the Ca-Pt-Ga-Pb compound CaPt₂GaPb (P4/nmm) (-2.4% biaxial strain in the (001) plane, other dimensions held) was studied in r²SCAN (remark: doubtful), where its energy relative to the unstrained cell equals 15.31 meV/atom.
α-Mg₂C₃ (-2% biaxial strain in the (001) plane) was studied in PET-OMat-S (machine-learned potential), where its energy relative to the unstrained cell equals 5.835 meV/atom and its mean in-plane stress, positive in tension equals -3.583 GPa.
GaB4P5 (R3m) (-1.5% biaxial strain in the (0001) plane) was studied in PET-OMat-S (machine-learned potential), where its energy relative to the unstrained cell equals 5.059 meV/atom and its mean in-plane stress, positive in tension equals -4.199 GPa.
In₂Al₃PAs₄ (Imm2) (+2% biaxial strain in the (001) plane) was studied in MACE-MPA-0+D3(BJ) (machine-learned potential), where its energy relative to the unstrained cell equals 4.470 meV/atom and its mean in-plane stress, positive in tension equals 1.446 GPa.
hcp Mg (P6₃/mmc) (+3% biaxial strain in the (0001) plane) was studied in EAM (force field), where its energy relative to the unstrained cell equals 11.17 meV/atom and its mean in-plane stress, positive in tension equals 2.498 GPa.
Within rigid-ion Morse (force field), TiSiO₄ (Pmmm) (-3% biaxial strain in the (001) plane, other dimensions held) is found to have an energy relative to the unstrained cell of 38.79 meV/atom and a mean in-plane stress, positive in tension of -23.77 GPa.
Within PET-OMAD-S (machine-learned potential), Tl2PbBr4 (C2/m) (-3.6% uniaxial strain along [100]) is found to have an energy relative to the unstrained cell of 0.692 meV/atom and a uniaxial stress, positive in tension of -0.164 GPa.
Within PET-OMat-S (machine-learned potential), the Cu-Li-Al compound Cu₄LiAl (C2/m) (+1% uniaxial strain along [001]) is found to have an energy relative to the unstrained cell of 0.312 meV/atom and a uniaxial stress, positive in tension of 0.772 GPa.
LiIn5S4Se4 (P-42m) (+1% uniaxial strain along [110]) was studied in r²SCAN, where its energy relative to the unstrained cell equals 0.448 meV/atom and its uniaxial stress, positive in tension equals 0.592 GPa.
Within MACE-MPA-0 (machine-learned potential), Ta2RuPt (Cmmm) (+1.6% uniaxial strain along [001], other dimensions held) (remark: doubtful) is found to have an energy relative to the unstrained cell of 4.021 meV/atom and a uniaxial stress, positive in tension of 4.927 GPa.
TiSn₃O₈ (titanium tin oxide) (Immm) (+2% biaxial strain in the (001) plane) was studied in MACE-MPA-0 (machine-learned potential), where its energy relative to the unstrained cell equals 13.02 meV/atom and its mean in-plane stress, positive in tension equals 8.291 GPa.
Mg₃P₂ (magnesium phosphide) (C2/m) (-2.4% biaxial strain in the (001) plane, other dimensions held) was studied in GGA-PBEsol, where its energy relative to the unstrained cell equals 11.11 meV/atom and its mean in-plane stress, positive in tension equals -3.914 GPa.
Within r²SCAN, Ba2ScTaO6 (P4/mmm) (-1.5% uniaxial strain along [001]) is found to have an energy relative to the unstrained cell of 2.735 meV/atom and a uniaxial stress, positive in tension of -3.830 GPa.
the Lu-Pt-Al compound LuPt₂Al₂ (P4/nmm) (+2% uniaxial strain along [110]) was studied in PET-OMat-S (machine-learned potential), where its energy relative to the unstrained cell equals 2.504 meV/atom and its uniaxial stress, positive in tension equals 2.058 GPa.
the Ag-Cu compound Ag₅Cu₃ (I4mm) (-2% uniaxial strain along [100]) was studied in PET-OMAD-S (machine-learned potential), where its energy relative to the unstrained cell equals 1.402 meV/atom and its uniaxial stress, positive in tension equals -1.382 GPa.
Within HSE, the V-Pt-Ga compound VPtGa (Cmcm) (-3% uniaxial strain along [010]) (remark: doubtful) is found to have an energy relative to the unstrained cell of 10.04 meV/atom.